Simulation summary

non-crystalline Hf2Si2O5N2, reaction Hf-O + H2O → Hf-OH + H-O of one molecule with one Hf-O bond, at one 1.96 Å bond picked for a low product, with the attacked Hf bonded to 6 O, and the leaving O to 2 Hf at an angle of 147° to the bond, with the molecule beside it, before it reacts / r2SCAN+rVV10 (remark: a learned potential made the glass; other bonds change too) / distance between the attacked Hf and the leaving O 1.97 Å / distance between the attacked Hf and the O of the molecule 2.46 Å / distance between the O of the molecule and the transferred H 0.99 Å / O···H distance (leaving atom to transferred atom) 3.75 Å
self-diffusion along the boundary of an hcp Ru (11-21)[1-100] symmetric tilt bicrystal / DFT (r2SCAN) (remark: this method missed its lab check) / activation energy for Ru vacancy migration along [1-100] 1.16 eV / activation energy for Ru vacancy migration along [11-2-6] 1.26 eV / migration energy of the Ru self-interstitial atom (SIA) in the [1-100] direction 0.43 eV / migration energy of the Ru self-interstitial atom (SIA) in the [11-2-6] direction 0.43 eV